Calculated properties

At the r²SCAN + spin-orbit coupling level, Na2BaBr4 (space group Cmcm, orthorhombic) shows a spin splitting of the valence band of 0.00 meV, a valence-band spin-splitting strength αv of 0.00 eV Å, a spin-splitting energy ΔE (CB) of 0.00 meV and a k-linear conduction-band spin-splitting coefficient of 0.00 eV Å.
At the r²SCAN + spin-orbit coupling level, LiIn5O8 (space group F-43m, cubic) shows a spin splitting of the valence band of 0.00 meV and a spin-splitting energy ΔE (CB) of 0.00 meV.
At the r²SCAN + spin-orbit coupling level, SrGeF6 (space group R-3, rhombohedral) shows a spin splitting of the valence band of 0.00 meV, a valence-band spin-splitting strength αv of 0.00 eV Å, a spin-splitting energy ΔE (CB) of 0.00 meV and a k-linear conduction-band spin-splitting coefficient of 0.00 eV Å.
At the r²SCAN + spin-orbit coupling level, Sr2YBiO6 (space group C2/m, monoclinic) shows a spin splitting of the valence band of 0.00 meV, a valence-band spin-splitting strength αv of 0.00 eV Å, a spin-splitting energy ΔE (CB) of 0.00 meV and a k-linear conduction-band spin-splitting coefficient of 0.00 eV Å.
According to r²SCAN + spin-orbit coupling, C4H10Bi (space group P21/c) has a spin splitting of the valence band of 0.00 meV, a valence-band spin-splitting strength αv of 0.00 eV Å, a spin-splitting energy ΔE (CB) of 0.00 meV and a k-linear conduction-band spin-splitting coefficient of 0.00 eV Å.
At the r²SCAN + spin-orbit coupling level, orthorhombic NaClO4 (space group Cmcm, orthorhombic) shows a spin splitting of the valence band of 0.00 meV, a valence-band spin-splitting strength αv of 0.00 eV Å, a spin-splitting energy ΔE (CB) of 0.00 meV and a k-linear conduction-band spin-splitting coefficient of 0.00 eV Å.
According to r²SCAN + spin-orbit coupling, C20H12N2O2 (space group P-1, triclinic) has a spin splitting of the valence band of 0.00 meV, a valence-band spin-splitting strength αv of 0.00 eV Å, a spin-splitting energy ΔE (CB) of 0.00 meV and a k-linear conduction-band spin-splitting coefficient of 0.00 eV Å.
At the r²SCAN + spin-orbit coupling level, PtGeSe (space group P2_13, cubic) shows a spin splitting of the valence band of 61 meV and a spin-splitting energy ΔE (CB) of 22 meV.
At the r²SCAN + spin-orbit coupling level, Cs5CuO2Se (space group P4/mmm, tetragonal) shows a spin splitting of the valence band of 0.00 meV, a valence-band spin-splitting strength αv of 0.00 eV Å, a spin-splitting energy ΔE (CB) of 0.00 meV and a k-linear conduction-band spin-splitting coefficient of 0.00 eV Å.
At the r²SCAN + spin-orbit coupling level, Cs2Al2As2O7 (space group Imm2) shows a spin splitting of the valence band of 0.00 meV and a spin-splitting energy ΔE (CB) of 0.00 meV.
According to r²SCAN + spin-orbit coupling, Ce2Te4O11Cl2 (space group P-1, triclinic) has a spin splitting of the valence band of 0.00 meV, a valence-band spin-splitting strength αv of 0.00 eV Å, a spin-splitting energy ΔE (CB) of 0.00 meV and a k-linear conduction-band spin-splitting coefficient of 0.00 eV Å.
According to r²SCAN + spin-orbit coupling, KPbSbBr6 (space group P-31c, trigonal) has a spin splitting of the valence band of 0.00 meV, a valence-band spin-splitting strength αv of 0.00 eV Å, a spin-splitting energy ΔE (CB) of 0.00 meV and a k-linear conduction-band spin-splitting coefficient of 0.00 eV Å.
According to r²SCAN + spin-orbit coupling, TlLa2ScO6 (space group P21/c) has a spin splitting of the valence band of 0.00 meV, a valence-band spin-splitting strength αv of 0.00 eV Å, a spin-splitting energy ΔE (CB) of 0.00 meV and a k-linear conduction-band spin-splitting coefficient of 0.00 eV Å.
According to r²SCAN + spin-orbit coupling, Ba2Zn2Sb2O (space group P63/mmc) has a spin splitting of the valence band of 0.00 meV, a valence-band spin-splitting strength αv of 0.00 eV Å, a spin-splitting energy ΔE (CB) of 0.00 meV and a k-linear conduction-band spin-splitting coefficient of 0.00 eV Å.
At the r²SCAN + spin-orbit coupling level, Ca2GeTe4 (space group Pnma, orthorhombic) shows a spin splitting of the valence band of 0.00 meV, a valence-band spin-splitting strength αv of 0.00 eV Å, a spin-splitting energy ΔE (CB) of 0.00 meV and a k-linear conduction-band spin-splitting coefficient of 0.00 eV Å.
At the r²SCAN + spin-orbit coupling level, RbSr2AtO6 (space group R-3, rhombohedral) shows a spin splitting of the valence band of 0.00 meV, a valence-band spin-splitting strength αv of 0.00 eV Å, a spin-splitting energy ΔE (CB) of 0.00 meV and a k-linear conduction-band spin-splitting coefficient of 0.00 eV Å.
According to r²SCAN + spin-orbit coupling, C2H4N2O4 (space group P-1, triclinic) has a spin splitting of the valence band of 0.00 meV, a valence-band spin-splitting strength αv of 0.00 eV Å, a spin-splitting energy ΔE (CB) of 0.00 meV and a k-linear conduction-band spin-splitting coefficient of 0.00 eV Å.
At the r²SCAN + spin-orbit coupling level, Cd4Al6O12Se (space group I-43m) shows a spin splitting of the valence band of 0.00 meV and a spin-splitting energy ΔE (CB) of 0.00 meV.
According to r²SCAN + spin-orbit coupling, K3MoN3 (space group Cmcm, orthorhombic) has a spin splitting of the valence band of 0.00 meV, a valence-band spin-splitting strength αv of 0.00 eV Å, a spin-splitting energy ΔE (CB) of 0.00 meV and a k-linear conduction-band spin-splitting coefficient of 0.00 eV Å.
At the r²SCAN + spin-orbit coupling level, FrTl(SO4)2 (space group R-3, rhombohedral) shows a spin splitting of the valence band of 0.00 meV, a valence-band spin-splitting strength αv of 0.00 eV Å, a spin-splitting energy ΔE (CB) of 0.00 meV and a k-linear conduction-band spin-splitting coefficient of 0.00 eV Å.
According to r²SCAN + spin-orbit coupling, La6CrO12 (space group R-3, rhombohedral) has a spin splitting of the valence band of 0.00 meV, a valence-band spin-splitting strength αv of 0.00 eV Å, a spin-splitting energy ΔE (CB) of 0.00 meV and a k-linear conduction-band spin-splitting coefficient of 0.00 eV Å.
At the r²SCAN + spin-orbit coupling level, Ge19P4Br4 clathrate shows a spin splitting of the valence band of 53 meV and a spin-splitting energy ΔE (CB) of 0.00 meV.
At the r²SCAN + spin-orbit coupling level, Zr2FePdSb2 (space group I-42d, tetragonal) shows a spin splitting of the valence band of 0.00 meV and a spin-splitting energy ΔE (CB) of 0.00 meV.
According to r²SCAN + spin-orbit coupling, Cs2SeS4 (space group C2/m, monoclinic) has a spin splitting of the valence band of 0.00 meV, a valence-band spin-splitting strength αv of 0.00 eV Å, a spin-splitting energy ΔE (CB) of 0.00 meV and a k-linear conduction-band spin-splitting coefficient of 0.00 eV Å.
At the r²SCAN + spin-orbit coupling level, Li2In2TeS3 (space group C2) shows a spin splitting of the valence band of 6 meV, a valence-band spin-splitting strength αv of 0.31 eV Å, a spin-splitting energy ΔE (CB) of 6 meV and a k-linear conduction-band spin-splitting coefficient of 0.29 eV Å.
According to r²SCAN + spin-orbit coupling, CsK(BH4)2 (space group R-3m) has a spin splitting of the valence band of 0.00 meV, a valence-band spin-splitting strength αv of 0.00 eV Å, a spin-splitting energy ΔE (CB) of 0.00 meV and a k-linear conduction-band spin-splitting coefficient of 0.00 eV Å.
At the r²SCAN + spin-orbit coupling level, C10H18O4 (space group P21/c) shows a spin splitting of the valence band of 0.00 meV, a valence-band spin-splitting strength αv of 0.00 eV Å, a spin-splitting energy ΔE (CB) of 0.00 meV and a k-linear conduction-band spin-splitting coefficient of 0.00 eV Å.
At the r²SCAN + spin-orbit coupling level, NaLiThF6 (space group P4_2nm, tetragonal) shows a spin splitting of the valence band of 33 meV, a valence-band spin-splitting strength αv of 0.19 eV Å and a spin-splitting energy ΔE (CB) of 0.00 meV.
According to r²SCAN + spin-orbit coupling, SrPd(PO4)2 (space group P-3, trigonal) has a spin splitting of the valence band of 0.00 meV, a valence-band spin-splitting strength αv of 0.00 eV Å, a spin-splitting energy ΔE (CB) of 0.00 meV and a k-linear conduction-band spin-splitting coefficient of 0.00 eV Å.
According to r²SCAN + spin-orbit coupling, BaHf(AsO4)2 (space group P-3, trigonal) has a spin splitting of the valence band of 0.00 meV, a valence-band spin-splitting strength αv of 0.00 eV Å, a spin-splitting energy ΔE (CB) of 0.00 meV and a k-linear conduction-band spin-splitting coefficient of 0.00 eV Å.
According to r²SCAN + spin-orbit coupling, C8H20N2O2S (space group C2/c, monoclinic) has a spin splitting of the valence band of 0.00 meV, a valence-band spin-splitting strength αv of 0.00 eV Å, a spin-splitting energy ΔE (CB) of 0.00 meV and a k-linear conduction-band spin-splitting coefficient of 0.00 eV Å.
At the r²SCAN + spin-orbit coupling level, RbTlHgCl4 (space group P2_1/m, monoclinic) shows a spin splitting of the valence band of 0.00 meV, a valence-band spin-splitting strength αv of 0.00 eV Å, a spin-splitting energy ΔE (CB) of 0.00 meV and a k-linear conduction-band spin-splitting coefficient of 0.00 eV Å.